Calculated properties

When CsLiSnF6 (cesium lithium tin fluoride) (P312) is calculated with DFT-PBEsol (remark: doubtful), the directional harmonic mean hole mass ⟨1/m_h*⟩⁻¹ is 3.099 m_0.

When Cs2Na2SIBr (I4mm) is calculated with DFT-r2SCAN (remark: doubtful), the directional harmonic mean hole mass ⟨1/m_h*⟩⁻¹ is 3.004 m_0.

We ran TASK on Lu2MoO6 (I-42m) (remark: doubtful) and found that its directional harmonic mean hole mass ⟨1/m_h*⟩⁻¹ is 2.062 m_0.

We ran DFT (LDA) on BiAsTe3 (P2_1/m) and found that its directional harmonic mean hole mass ⟨1/m_h*⟩⁻¹ is 0.469 m_0.

When Sr3Lu4O9 (R3) is calculated with BLYP, the directional harmonic mean hole mass ⟨1/m_h*⟩⁻¹ is 1.290 m_0.

When LiCaBi intermetallic (P6_3mc) is calculated with HLE16, the directional harmonic mean hole mass ⟨1/m_h*⟩⁻¹ is 0.714 m_0.

We ran DFT-PBEsol on ordered Mg0.5Cd0.5O (I-42d) and found that its directional harmonic mean hole mass ⟨1/m_h*⟩⁻¹ is 0.813 m_0, its Voigt–Reuss–Hill shear modulus is 29.85 GPa, its E_Hill is 82.22 GPa, its energy difference ΔE with respect to the R-3m phase is 48.28 meV/atom and its Poisson's ratio from the Hill-averaged bulk and shear moduli is 0.377.

When Ca3Hf2PbO9 (calcium hafnium lead oxide) (P-3m1) is calculated with DFT-PBEsol, the directional harmonic mean hole mass ⟨1/m_h*⟩⁻¹ is 1.404 m_0.

When TaLuN2O (Pmc2_1) is calculated with HLE17, the directional harmonic mean hole mass ⟨1/m_h*⟩⁻¹ is 0.739 m_0.

When LuScCu2O4 (lutetium scandium copper oxide) (P-3m1) is calculated with r2SCAN+D3(BJ) (remark: doubtful), the directional harmonic mean hole mass ⟨1/m_h*⟩⁻¹ is 4.926 m_0.

When Na2Pb2S3 (sodium lead sulfide) (C2/m) is calculated with DFT-PBEsol, the directional harmonic mean hole mass ⟨1/m_h*⟩⁻¹ is 0.403 m_0, the Voigt–Reuss–Hill shear modulus is 13.89 GPa, the E_Hill is 35.12 GPa, the Poisson's ratio from the Hill-averaged bulk and shear moduli is 0.265 and the speed of sound (longitudinal, polycrystalline) is 3.047 km/s.

When CsAgSn2O3 (cesium silver tin oxide) (C2) is calculated with TM, the directional harmonic mean hole mass ⟨1/m_h*⟩⁻¹ is 0.757 m_0.

We ran DFT-PBEsol on ordered NaCaAs0.5P0.5 (P-4m2) (remark: doubtful) and found that its directional harmonic mean hole mass ⟨1/m_h*⟩⁻¹ is 2.369 m_0.

We ran DFT-PBEsol on B3PAsSb (P3m1) and found that its directional harmonic mean hole mass ⟨1/m_h*⟩⁻¹ is 0.250 m_0, its Voigt–Reuss–Hill shear modulus is 114.9 GPa, its E_Hill is 267.2 GPa, its stiffness matrix element C11 is 293.5 GPa and its stiffness matrix element C12 is 54.75 GPa.

When KRbLi2I4 (Amm2) is calculated with PBEsol+D3 (remark: doubtful), the directional harmonic mean hole mass ⟨1/m_h*⟩⁻¹ is 0.759 m_0.

We ran DFT-PBEsol on SrYAgSe3 (strontium yttrium silver selenide) (Cmcm) and found that its directional harmonic mean hole mass ⟨1/m_h*⟩⁻¹ is 0.363 m_0, its Voigt–Reuss–Hill shear modulus is 15.90 GPa, its E_Hill is 43.16 GPa, its Poisson's ratio from the Hill-averaged bulk and shear moduli is 0.357 and its speed of sound (longitudinal, polycrystalline) is 3.496 km/s.

When CaAsO2Cl (P2_1/m) is calculated with PBEsol+D3(BJ), the directional harmonic mean hole mass ⟨1/m_h*⟩⁻¹ is 1.220 m_0.

We ran DFT-PBEsol on KLiMgS2 (potassium lithium magnesium sulfide) (I-4m2) and found that its directional harmonic mean hole mass ⟨1/m_h*⟩⁻¹ is 1.131 m_0, its Voigt–Reuss–Hill shear modulus is 11.44 GPa, its E_Hill is 30.12 GPa, its stiffness matrix element C11 is 70.33 GPa and its stiffness matrix element C12 is 8.57 GPa.

We ran rVV10 on TiIrCdAl intermetallic (F-43m) (remark: doubtful: the gap is so narrow that the bands may be inverted) and found that its directional harmonic mean hole mass ⟨1/m_h*⟩⁻¹ is 0.720 m_0.

We ran DFT-PBEsol on Sr2LiO2Br (R-3m) (remark: doubtful) and found that its directional harmonic mean hole mass ⟨1/m_h*⟩⁻¹ is 3.087 m_0.

When BeCaSnSiP4 (I-4) is calculated with DFT (LDA) (remark: doubtful), the directional harmonic mean hole mass ⟨1/m_h*⟩⁻¹ is 0.515 m_0.

We ran MGGAC on ordered Cd0.75Hg0.25Se0.625Te0.375 (P3m1) and found that its directional harmonic mean hole mass ⟨1/m_h*⟩⁻¹ is 0.327 m_0.

We ran DFT (LDA) on Al5PSb4 (R3m) and found that its directional harmonic mean hole mass ⟨1/m_h*⟩⁻¹ is 0.210 m_0.

We ran rSCAN on MgZn2O3 (magnesium zinc oxide) (P3m1) (remark: doubtful) and found that its directional harmonic mean hole mass ⟨1/m_h*⟩⁻¹ is 0.759 m_0.